Crystal  Symmetry  Functional  Result  experiment
BaAl2O4  C2  r2SCANh  calculated band gap 5.37 eV  BaAl2O4 (P63): band gap = 5.8 eV (approximate)
VHf3S2Se6  Cm  rVV10  DOS within ~0.4 eV of E_F 0.376 states/eV per atom; spin polarization near E_F 67.57 %; maximum local spin moment 1.235 μB  -